Formula	System	Method	Remark	Removal energy (at the easiest site found, with any ligands taken from the surface) [eV]
F-passivated Si(111) slab, one F per top Si atom, with 5.2 F per square nanometre adsorbed on it	removal of one surface atom as SiF2(g), surface unit cell of 1.15 nm²	RPBE//r2SCAN+rVV10	not checked against measurements; a rebuilt layer, which a real surface needn't reach; an upper bound	1.53
4H-SiC(0001) with one H on each top Si atom, after adsorbing 12.2 H per nm²	removal of one surface atom as SiH3(g), surface unit cell of 0.98 nm²	r2SCAN+rVV10	not checked against measurements; a rebuilt layer, which a real surface needn't reach; an upper bound; on the hexagonally stacked one of this polytype's two terraces	3.14
HBr-adsorbed α-quartz SiO2(0001) (2.8 molecules/nm², initially bare with Si–O–Si termination)	removal of one surface atom as H2O(g), surface unit cell of 1.44 nm²	rev-vdW-DF2//r2SCAN+rVV10	not checked against measurements; a rebuilt layer, which a real surface needn't reach; an upper bound	1.41
GaN(0001) with a 3/4 ratio of F to top-layer Ga, after replacement of 2.9 N per nm² with 3 F per N	removal of one surface atom as GaF3(g), surface unit cell of 1.05 nm²	HSE06//r2SCAN+rVV10	not checked against measurements; a rebuilt layer, which a real surface needn't reach; an upper bound; the polar slab has an unscreened field	1.43
Ge(100)-(2×1) whose dimer atoms each bear one H, after 0.8 O per nm² have adsorbed	removal of one surface atom as GeO(g), surface unit cell of 1.28 nm²	r2SCAN+rVV10	not checked against measurements; an upper bound	3.79
tetragonal SrTiO3(001), SrO-ended, hydroxylated and restructured, bearing OH bridged between two Sr as well as lattice OH, with 6.6 HF nm⁻² adsorbed	removal of one surface atom as H2O(g), surface unit cell of 1.21 nm²	RPBE//r2SCAN+rVV10	not checked against measurements; a rebuilt layer, which a real surface needn't reach; an upper bound	0.27
Cl-covered Au(100) at a coverage of 17.8 Cl atoms/nm², starting from the clean surface	removal of one surface atom as AuCl(g), surface unit cell of 1.34 nm²	RPBE//r2SCAN+rVV10	not checked against measurements; a lower structure may exist; a rebuilt layer, which a real surface needn't reach; an upper bound	0.65
initially clean GaAs(110) after adsorption of 11.8 H atoms per nm²	removal of one surface atom as GaH3(g), surface unit cell of 1.35 nm²	HSE06//r2SCAN+rVV10	not checked against measurements; a rebuilt layer, which a real surface needn't reach; an upper bound	2.45